First-principles data

a bilayer of WSSe (Se-W-S from the bottom) on WSSe (S-W-Se from the bottom) in AbA BcB stacking, at -2% biaxial strain, sites lettered from the bottom, anions in capitals
functional: r2SCAN+rVV10
remark: not checked against measurements
electron transfer from the bottom layer to the top layer: 0.80 ×10¹² cm⁻²